DFT results

amorphous In-Ga-Zn oxide (In:Ga:Zn = 2:1:1), O atom (neighbours Ga at 1.89 Å (which has 4 O), Zn at 2.02 Å (4 O), In at 2.27 Å (6 O), In at 2.35 Å (6 O)), defect-free, quenched sample 6, 1 eV broadening, energy scale calibrated to ZnO's measured peak by r2SCAN with a full core hole (remark: such values missed their lab check; a learned potential made the glass) => O K-edge absorption onset at a cross section of 0.25 Mb 531.95 eV, centre of gravity of the oxygen K-edge X-ray absorption spectrum over 528–548 eV 538.44 eV, energy position of peak 1 of 2 in the O K-edge X-ray absorption near-edge structure 534.4 eV, O K-edge absorption peak energy (2nd of 2 peaks) 538.6 eV